PET-OMAD-S (machine-learned potential) run on ZrTaAg (P4/nmm, #129) finished: softest optical mode frequency at q = 0 (negative if unstable) = 78.74 cm^-1
LDA run on Ti3Os (Immm) finished: softest optical mode frequency at q = 0 (negative if unstable) = 157.2 cm^-1
PBEsol run on KLi2LaP2 (P-3m1) finished: softest optical mode frequency at q = 0 (negative if unstable) = 85.44 cm^-1, mean electronic dielectric constant ε_∞ = 8.793, polarization-averaged long-wavelength refractive index = 2.965
r2SCAN run on ordered In0.25Al0.75P0.5Sb0.5 (Cm, #8), (001) in-plane biaxial strain of +2%, no out-of-plane cell relaxation finished: softest optical mode frequency at q = 0 (negative if unstable) = 59.39 cm^-1
PET-OMAD-S (machine-learned potential) run on cubic ReO3 (Pm-3m), at 6 GPa finished: softest optical mode frequency at q = 0 (negative if unstable) = 353.9 cm^-1
PET-OMAD-S (machine-learned potential) run on BeZn2S3 (Imm2, #44) finished: softest optical mode frequency at q = 0 (negative if unstable) = 92.10 cm^-1
PBEsol run on BaV2F6 (P-31m) (remark: not the ground state) finished: softest optical mode frequency at q = 0 (negative if unstable) = 74.05 cm^-1
PET-OMat-S (machine-learned potential) run on tantalum tetratelluride (P4/mcc, #124) finished: softest optical mode frequency at q = 0 (negative if unstable) = 64.09 cm^-1
PET-OMat-S (machine-learned potential) run on ordered GaP0.6Sb0.4 (R3m, #160), +2% equibiaxial strain in (11-20) finished: softest optical mode frequency at q = 0 (negative if unstable) = 36.00 cm^-1
PBEsol run on Ba2TlInBr5Cl (P1) finished: softest optical mode frequency at q = 0 (negative if unstable) = 30.98 cm^-1, mean electronic dielectric constant ε_∞ = 3.546, polarization-averaged long-wavelength refractive index = 1.883
HSEsol run on LaCo (R-3m, #166) finished: softest optical mode frequency at q = 0 (negative if unstable) = 34.43 cm^-1
r2SCAN run on MgGa4P4S (R3m, #160) finished: softest optical mode frequency at q = 0 (negative if unstable) = 49.32 cm^-1, mean electronic dielectric constant ε_∞ = 8.094, polarization-averaged long-wavelength refractive index = 2.845